Simulation summary

## CdTiO3 (space group Pnma), +1.6% uniaxial strain along [001]
mBJ results
m<sub>e</sub>*: 1.10 m₀

## beta-Lu<sub>2</sub>O<sub>7</sub>Si<sub>2</sub>, +1.12% shear strain between [001] and [010]
r²SCAN results
m<sub>e</sub>*: 0.48 m₀

## Mg2HgZnS4 (space group P3m1)
LDA results
m<sub>e</sub>*: 0.16 m₀

## Na2BiFeO4 (space group P2/m)
r²SCAN results
remark: doubtful
m<sub>e</sub>*: 2.74 m₀